Cr2MoSi6 in C222 by PBE (remark: doubtful: the gap is so narrow that the bands may be inverted) → electron band mass 0.66 m_e
CHf2N2Ti in P-3m1 by PET-OMat-S (machine-learned potential) → single-crystal elastic constant C44 172.8 GPa, Voigt-Reuss-Hill Poisson ratio ν_VRH 0.227, polycrystalline longitudinal elastic wave velocity vl 6.528 km s⁻¹, polycrystalline transverse sound velocity 3.879 km s⁻¹, θD^el 569.6 K
FeSbO4 (iron(III) antimonate) in Cmmm by PBEsol → largest local magnetic moment (spin contribution) 3.691 Bohr magnetons
YAlO3 in C2/m by PBEsol (remark: doubtful: it includes the strain energy of another functional's geometry) → heat of formation -3.2 eV per atom [experiment: YAlO3 (perovskite, Pnma): formation enthalpy = -1813.4 kJ/mol (298 K)]
SnGe3O8 in P2, +2% uniaxial strain along [001], other dimensions held by PBEsol (remark: doubtful) → orientationally averaged effective hole mass (harmonic average) 2.008 m_e
MnFeNi6 in P4/mmm, +0.8% biaxial strain in the (001) plane by PBE → lattice constant a 5.068 Å, lattice constant c 3.529 Å, crystal density 8.480 g/cc, mean NN distance 2.507 Å, shortest bond length from Fe to its first coordination sphere 2.500 Å, d_max from Fe to its first coordination shell 2.534 Å
CoMnNi3Pd3 in P-4m2, (001) plane strained biaxially by -3%, remaining dimensions unchanged by PBE → magnetic moment 1.1 μB/atom
D022 Ni3V by PBEsol → heat of formation -0.3 eV per atom